Computed values

Task: estimate the MACE-MPA-0 (machine-learned potential) result for Mo2Ta(001) [Cmcm, No. 63] (11.2 Å thick film).
Answer: surface energy 2.87 J/m2

Task: estimate the DFT-PBEsol result for the (11-20) surface of Ge5Si2C [P3m1] (3.8 Å film).
Answer: surface energy 0.54 J/m2

Task: estimate the DFT-r2SCAN result for ScLi(100) [P4/nmm, No. 129] (8.0 Å thick film) (remark: doubtful: it includes the strain energy of another functional's geometry).
Answer: surface energy 0.93 J/m2

Task: estimate the DFT-r2SCAN result for AlN(11-20) (9.4 Å thick film) (remark: doubtful: it includes the strain energy of another functional's geometry).
Answer: surface energy 2.47 J/m2

Task: estimate the DFT-PBEsol result for Cu2ScN2Cl(11-20) [P-6m2, No. 187] (6.3 Å thick film).
Answer: surface energy 0.64 J/m2

Q: What does DFT-PBE give for Ga2S3(11-20) [R-3c, No. 167] (12.4 Å thick film)?
A: The surface energy is 0.08 J/m2.

Task: estimate the DFT-PBEsol result for RbO3Cl(11-20) [R3m, No. 160] (12.1 Å thick film).
Answer: surface energy 0.21 J/m2

Task: estimate the DFT-PBEsol result for the (11-20) surface of TiSiC2 [R3m] (7.9 Å film).
Answer: surface energy 2.12 J/m2

Task: estimate the DFT-PBE result for the (001) surface of PdNiSi2 [P21/m] (11.9 Å film).
Answer: surface energy 1.65 J/m2

Q: What does DFT-r2SCAN give for vacancy-ordered double perovskite PtCs2Br6(110) (11.7 Å thick film)?
A: The surface energy is 0.13 J/m2.

Task: estimate the PET-OMAD-S (machine-learned potential) result for MnP-type PdSi(010) [Pnma, No. 62] (3.5 Å thick film).
Answer: surface energy 1.46 J/m2

Task: estimate the DFT-PBE result for PdPtSi2(100) [Pmn21, No. 31] (7.1 Å thick film) (remark: doubtful: it includes the strain energy of another functional's geometry).
Answer: surface energy 1.47 J/m2

Q: What does PET-OMat-S (machine-learned potential) give for Ti2SiGe(010) [P-6m2, No. 187] (3.5 Å thick film)?
A: The surface energy is 1.35 J/m2.

Task: estimate the PBE+D4 result for In5As3Sb2(100) [I-4m2, No. 119] (8.9 Å thick film) (remark: doubtful: it includes the strain energy of another functional's geometry).
Answer: surface energy 0.57 J/m2

Task: estimate the PET-MAD-S 1.6 (machine-learned potential) result for the (001) surface of B20 NiSi [P213] (6.8 Å film).
Answer: surface energy 0.99 J/m2

Q: What does DFT-PBEsol give for the (010) surface of orthorhombic MgSiN2 [Pna21] (6.5 Å film)?
A: The surface energy is 2.11 J/m2.